## N on C's site with added H near the interface of nitrided SiO2 on the polar faces of 4H-SiC, 6.4 Å into the 4H-SiC from interface 1, the Si face, (0001), of 4H-SiC against nitrided SiO2
r²SCAN results
remark: one site in one model; shallow levels aren't counted; its depth differs with its charge
stable charge state in the p-type limit (E_F at the top of the 4H-SiC valence band): 2 e
stable charge state for E_F at the 4H-SiC conduction band minimum: 0.00 e